First-principles data

Compound & Symmetry & Theory & Shear modulus [GPa] & Young's modulus [GPa] \\
\hline
Ti$_5$CuBi$_3$ & P6$_3$/mcm & r2SCAN+rVV10 & 66 & 166 \\
MgFeIr & Imma & r2SCAN meta-GGA & 68 & 178 \\
Y$_4$IrGa$_3$ & Pmm2 & r2SCAN meta-GGA & 34 & 90 \\
Co8Zn4Ga3Ge & C2/m & r2SCAN meta-GGA & 89 & 223 \\
Zr$_6$C$_3$O$_2$ & C2/m & DFT (PBEsol) & 119 & 297 \\
ZrAgZn & P63/mmc & r2SCAN meta-GGA & 43 & 113 \\
ThB$_2$C & R$\bar{3}$m & DFT (PBEsol) & 131 & 319 \\
Na$_4$CrO$_5$ & P$\bar{1}$ & r2SCAN+U & 10 & 27 \\
ZrMnSi2 & Immm & r2SCAN meta-GGA & 111 & 261 \\
MgAuZn$_2$ & P6$_3$mc & DFT (PBEsol) & 41 & 108 \\
Cu23Sn6 & Fm-3m & r2SCAN meta-GGA & 31 & 85 \\
BaMg4Ge3 & P4/mmm & r2SCAN+rVV10 & 45 & 106 \\
HfTaSe & P4/nmm & r2SCAN meta-GGA & 41 & 101 \\
La$_2$IrCu$_3$ & Pmmn & r2SCAN meta-GGA & 18 & 50 \\
alpha-Ta2C & P-3m1 & DFT (PBEsol) & 146 & 371 \\
B19 MoPt & - & r2SCAN meta-GGA & 150 & 385 \\